Simulation summary

HSE06 run on YPtCuGa2 [P4/nmm] finished: electronic density of states near the Fermi level (within about 0.4 eV) = 0.429 states/eV per atom
PET-OMat-S (machine-learned potential) run on ordered Hf₀.₂₅Zr₀.₅Ti₀.₂₅N [P4mm, #99] finished: V/N = 11.5 Å³ per atom
r2SCAN run on Ti₁₆FeCo₁₅ [Fm-3m, #225] finished: electronic density of states near the Fermi level (within about 0.4 eV) = 0.602 states/eV per atom, electron spin polarization in an energy window around EF = 62.03 %, highest spin magnetic moment among all atomic sites = 1.434 μ_B
r2SCAN-L run on BaBiSe₃ [P-1, #2], bromine substitutional on selenium (5-fold site), sublattice concentration 1/18 (remark: doubtful: it includes the strain energy of another functional's geometry) finished: substitution energy E_sub = -0.34 eV
LDA run on CdAs₂(001) [P4₁2₁2, #92], 15.5-Å-thick slab finished: E_vac − E_CBM = 3.80 eV
r2SCAN run on L10 CoPt, gold substitutional on cobalt, sublattice concentration 1/16 (remark: doubtful: the cells may be in different spin or electronic states, so their differences needn't come from the stated change) finished: electronic density of states near the Fermi level (within about 0.4 eV) = 0.731 states/eV per atom, electron spin polarization in an energy window around EF = -58.22 %
r2SCAN run on FeMn₂CoNi₈ [P-31m, #162] finished: elastic stiffness c13 = 101.8 GPa, elastic stiffness c33 = 371.5 GPa, elastic stiffness c44 = 62.81 GPa, highest spin magnetic moment among all atomic sites = 3.547 μ_B, Hill-averaged Poisson ratio = 0.318, speed of sound (longitudinal, polycrystalline) = 5.801 km s⁻¹
r2SCAN run on MgMnGe, slab cut parallel to the (100) plane, approx. thickness 8 Å, Zn instead of the outermost Mg finished: magnetic moment per atom = 1.06 μB/atom
PBEsol run on Hg2OCl [P-1], N substituting for O, 1 in 8 (remark: doubtful: this method may have relaxed the cell to another structure than the given one) finished: calculated maximum gap around the Fermi energy = 1.377 eV, calculated electronic gap between occupied and empty levels = 0.212 eV
MACE-MPA-0 (machine-learned potential) run on orthorhombic LaYO₃ [Pnma, #62] finished: enthalpy of formation = -3.63 eV atom⁻¹
PBEsol run on La4YAu5 [P4/mmm] finished: V/N = 25.0 Å³ per atom
HSE12s run on In3GaN4 [P-4m2], Pb substituting for Ga, 1 in 8 finished: highest spin magnetic moment among all atomic sites = 0.039 μ_B
rVV10 run on TaFeTe2 [P3m1] finished: bulk modulus B = 48 GPa
PET-OMat-S (machine-learned potential) run on MnFe₂ [Fmmm, #69] finished: V/N = 11.2 Å³ per atom
PBEsol run on Fe₂Ni₃Cu(110) [P4/mmm, #123], 10.5-Å-thick slab finished: E_surf = 2.58 J/m²
r2SCAN+rVV10 run on CaTiO3 [Imma] finished: calculated maximum gap around the Fermi energy = 2.654 eV, calculated electronic gap between occupied and empty levels = 2.654 eV [measured: CaTiO3 (Pnma): band gap 3.4 eV]